Task: estimate the DFT (r2SCAN) result for the (1-23) surface of BiSc3Ge6Te12 in P-1 (remark: perhaps lowered by a distortion).
Answer: E_surf 0.27 J/m²

Task: estimate the DFT (r2SCAN) result for the (112) surface of SnSi9 in P2/c.
Answer: E_surf 1.29 J/m²

Task: estimate the DFT (r2SCAN) result for the (10-13) trigonal IrPt₃Sb₄ surface in P-3m1.
Answer: E_surf 0.77 J/m²

Q: What does DFT (r2SCAN) give for the (310) orthorhombic trisodium vanadate surface in Pnma?
A: The E_surf is 0.44 J/m².